According to r²SCAN, triclinic Co3 Fe1 Mo1 [P1, No. 1] has a mass density of 9.098 g/cm^3, a mean distance to the closest neighbouring atom of 2.476 Å, a mean interatomic distance between iron and its 14 nearest neighbouring atoms of 2.705 Å and a mean interatomic distance between cobalt and its 14 nearest neighbouring atoms of 2.704 Å.
At the r²SCAN level, monoclinic Cr1 Rh1 Ta1 V3 [Pm, No. 6] shows a mass density of 9.809 g/cm^3, a mean distance to the closest neighbouring atom of 2.583 Å, a mean interatomic distance between vanadium and its 8 nearest neighbouring atoms of 2.615 Å and a mean interatomic distance between tantalum and its 8 nearest neighbouring atoms of 2.637 Å.